Computed values

Formula; Theory; Zr-Si bond distance, center to ligand [Å]; Zr-O bond distance, center to ligand [Å]; Intrinsic atomic orbital partial charge on the central zirconium [e]; Q_Bader of the central Zr [e]
gaseous Zr(SiMe3)(OMe)3; PBE0-D3(BJ); 2.766; 1.916; 1.36; 2.35